According to HSE06-D3(BJ)//r2SCAN+rVV10, the reaction Hf* + PMe3(g) → Hf(PMe3)* at a top Hf atom (originally bonded to 6 F; already out on the surface, 6.3 Å from its lattice site) on fluorinated m-HfO2(-111), F areal density 18.3 × 10¹⁴ cm⁻² (on a reconstructed surface, cell area 1.31 nm²) (remark: not checked against measurements; a state may be metastable; the surface has many rebuilt forms, and lower ones may exist; the surface is metastable, as it has a lower form) has a reaction energy of the ligand uptake step of -1.77 eV.